Calculated properties

With r2SCAN on HSE06 geometries, we obtain for tungsten at the zirconium position (WZr) in monoclinic ZrO2 (0 charge state, S = 1, near-C1 symmetry) a N↑ − N↓ summed over all O atoms of 0.43 electrons, a N↑ − N↓ summed over all W atoms of 1.46 electrons and a N↑ − N↓ summed over all Zr atoms of 0.11 electrons.
With HSE06, we obtain for titanium at the yttrium position (TiY) in C-type Y2O3 (+2 charge state, spin-1/2, at the Y site with 6 O neighbors at an average distance of 2.28 Å, near-C1 symmetry) a N↑ − N↓ summed over all O atoms of 1.04 electrons, a N↑ − N↓ summed over all Ti atoms of -0.02 electrons and a N↑ − N↓ summed over all Y atoms of -0.03 electrons.